Calculated properties

[PBEsol+D3(BJ)] cubic perovskite strontium metasilicate: calculated width of the largest electronic gap close to EF = 2.708 eV, calculated HOMO-LUMO energy gap ΔEHL = 2.708 eV
[DFT (PBEsol)] ordered Ge0.5Si2.5N4 (space group No. 6), O dopant on a N site (site 6 of 8), substituted fraction x = 1/24: calculated width of the largest electronic gap close to EF = 3.276 eV, calculated HOMO-LUMO energy gap ΔEHL = 0.000 eV
[HSE06@PBE] Pb2CdS2Se (space group No. 156), neutral missing S atom (next to 6 Pb), 24 atoms/cell: calculated width of the largest electronic gap close to EF = 0.647 eV, calculated HOMO-LUMO energy gap ΔEHL = 0.647 eV
[DFT (r2SCAN)] ordered LiCuSe0.5Te0.5 (space group No. 99), As dopant on a Te site, substituted fraction x = 1/4: calculated width of the largest electronic gap close to EF = 1.151 eV, calculated HOMO-LUMO energy gap ΔEHL = 0.000 eV
[DFT (LDA)] YGe2SbTe5 (space group No. 156), Pb dopant on a Sb site, 25% Pb doping: calculated width of the largest electronic gap close to EF = 0.548 eV, calculated HOMO-LUMO energy gap ΔEHL = 0.000 eV
[DFT (PBEsol)] InGa2N3 (space group No. 156), Mg dopant on a Ga site (site 2 of 4), substituted fraction x = 1/12 (remark: doubtful: the moment doesn't fit the electron count, so bands are partly filled on this k-mesh): calculated width of the largest electronic gap close to EF = 0.705 eV, calculated HOMO-LUMO energy gap ΔEHL = 0.000 eV
[LAK] GeSiN2O (space group Cm), neutral Kr interstitial, under -2.25% of biaxial strain in the (100) plane (on the ordered crystal's own axes), 30-atom cell: calculated width of the largest electronic gap close to EF = 4.524 eV, calculated HOMO-LUMO energy gap ΔEHL = 4.524 eV
[hybrid DFT (HSE06)] titanium orthosilicate (space group No. 216), F dopant on an O site, 25% F doping (remark: doubtful: the run may have ended in a false, metastable or unconverged electronic or spin state): calculated width of the largest electronic gap close to EF = 4.432 eV, calculated HOMO-LUMO energy gap ΔEHL = 0.227 eV